| Compound | Space group | System | Theory | Remark | Result |
|---|---|---|---|---|---|
| PbCdSSe | No. 25 | - | DFT (PBEsol) | - | heat of formation -0.40 eV per atom |
| InAlPSb | No. 160 | under 3 GPa pressure | DFT (PBEsol) | doubtful: the gap is so narrow that the bands may be inverted | directionally averaged hole effective mass (harmonic mean) 0.145 mₑ |